Task: estimate the HSE06 result for C on O's site next to La on Hf's site in HfO2 [Pca21] (charge 0, spin 1/2, on the O site with 4 Hf at a mean 2.18 Å, about C1 symmetry, nucleus: O with 1 C at 1.41 Å and 3 Hf at 2.27 to 2.32 Å, 1.41 Å from the atom with the most spin) (remark: the electron may be partly the host's own).
Answer: principal ¹⁷O hyperfine value (smallest in size) 6.72 MHz, principal ¹⁷O hyperfine value (middle in size) 7.97 MHz, principal ¹⁷O hyperfine value (largest in size) -59.8 MHz and core-polarization part of the isotropic ¹⁷O hyperfine coupling 18.2 MHz

Q: What does HSE06 give for Hf_{Al}-v_{Al} in sapphire (aluminum oxide) (charge 0, spin 1, about C1 symmetry, nucleus: O with 3 Al at 1.87 to 1.93 Å, 3.26 Å from the atom with the most spin)?
A: The principal ¹⁷O hyperfine value (smallest in size) is 36.1 MHz, the principal ¹⁷O hyperfine value (middle in size) is 36.4 MHz, the principal ¹⁷O hyperfine value (largest in size) is -148 MHz and the core-polarization part of the isotropic ¹⁷O hyperfine coupling is 51.4 MHz.

Q: What does HSE06 give for N_{i} in bixbyite indium(III) oxide [Ia-3, no. 206] (charge +2, spin 1/2, about C1 symmetry, nucleus: O with 1 N at 1.34 Å and 2 In at 2.21 to 2.27 Å, 1.34 Å from the atom with the most spin)?
A: The principal ¹⁷O hyperfine value (smallest in size) is 10.5 MHz, the principal ¹⁷O hyperfine value (middle in size) is 12.7 MHz, the principal ¹⁷O hyperfine value (largest in size) is -68.4 MHz and the core-polarization part of the isotropic ¹⁷O hyperfine coupling is 19.8 MHz.

Task: estimate the HSE06 result for Au_{Sn} in rutile tin dioxide [P42/mnm, no. 136] (charge -1, spin 1, about D2h symmetry, nucleus: O with 3 Sn at 2.04 to 2.08 Å, 4.7 Å from the atom with the most spin, mean of 2 alike) (remark: the ground state is unsure).
Answer: principal ¹⁷O hyperfine value (smallest in size) -6.53 MHz, principal ¹⁷O hyperfine value (middle in size) -6.58 MHz, principal ¹⁷O hyperfine value (largest in size) -9.85 MHz and core-polarization part of the isotropic ¹⁷O hyperfine coupling 0.68 MHz